DFT results

| Crystal | Symmetry | System | Theory | Result |
|---|---|---|---|---|
| K3 Sc1 Te3 | No. 12 | - | r2SCAN+rVV10 | formation enthalpy -1.3 eV/atom |
| H2 O2 Zn2 | No. 31 | - | DFT (r2SCAN) | formation enthalpy -1.0 eV/atom |
| Ca1 O4 Re1 | No. 88 | - | DFT (r2SCAN) | shear modulus G 36 GPa; tensile modulus 94 GPa |
| Gd2O2Te (gadolinium oxytelluride) | No. 139 | - | r2SCAN+rVV10 | largest atom-resolved magnetic moment 6.85 μB; saturation magnetisation μ_0M_s 0.00 T; FM stabilisation energy against the most favourable competing order -5.8 meV per magnetic atom |
| H2Si4C4O | No. 166 | - | DFT (r2SCAN) | shear modulus G 55 GPa; tensile modulus 131 GPa |
| 6H-BaTcO3 | P63/mmc | (21-30) surface | DFT (r2SCAN) | surface energy 1.3 J m⁻² |
| C31 F96 P2 S15 | No. 1 | - | r2SCAN+rVV10 | formation enthalpy -1.2 eV/atom |
| Al3 As1 Ir4 K1 | No. 129 | - | r2SCAN+rVV10 | ρ 10.81 g/cm^3; energy above the lowest-energy combination of other phases 25 meV atom⁻¹; atomization energy per atom 5.87 eV/atom; density of states at the Fermi level 0.15 per eV per atom |